Mn<sub>5</sub>B<sub>3</sub> [I4/mcm] (double counting: fixed, bands: r2scan, kelvin: 600) was studied in r2SCAN+DMFT at 600 K with a fixed double counting, where its minimum of the magnetic-ion character at the VBM and at the CBM (DMFT, 0 if gapless or if the gap is set by a wide band) equals 0.00 %.

Within r2SCAN+DMFT at 600 K with a fixed double counting, paramagnetic, Rh<sub>4</sub>Co<sub>5</sub>Zr [P4/m] (double counting: fixed, bands: r2scan, kelvin: 600) is found to have a DMFT spectral gap in the paramagnetic state of 0.0 eV, a maximum single-axis long-lived local moment of the paramagnetic phase from DMFT of 0.81 μ_B and a largest instantaneous local magnetic moment along one axis from DMFT of 1.64 μ_B.

Within r2SCAN, Ga2AlB3 [C2/m] is found to have a net magnetization of 0.0 μB per atom.

TaB6 [P-3m1] was studied in r2SCAN, where its formation energy from the elements equals -0.2 eV atom⁻¹.

tetragonal tungsten(VI) oxide [P4/ncc] was studied in r2SCAN+rVV10, where its net magnetization equals 0.0 μB per atom.

ZnHfO3 [R3c] was studied in r2SCAN, where its formation energy from the elements equals -2.9 eV atom⁻¹.

Within HSE06, Mn<sub>2</sub>SrP<sub>2</sub> [P-3m1] is found to have a computed band-gap energy of 0.8 eV.

Within r2SCAN, Ag<sub>2</sub>BaO<sub>2</sub> [I4<sub>1</sub>/amd] is found to have a V/N of 19 Å³/atom.

Within r2SCAN+rVV10, AlAu<sub>6</sub>P<sub>3</sub> [P-1] is found to have a V/N of 18 Å³/atom.

TaZn<sub>2</sub>Y<sub>2</sub>N<sub>5</sub> [P2<sub>1</sub>/m] was studied in r2SCAN, where its net magnetization equals 0.0 μB per atom.

Within r2SCAN, FeGa2Al [P42/mnm] is found to have a net magnetization of 0.0 μB per atom.

FeVB<sub>2</sub>O<sub>6</sub> [R32] was studied in spin-polarised G0W0@HSE06, where its energy of the lowest unoccupied d state relative to the CBM (G0W0 on HSE06) equals 0.00 eV.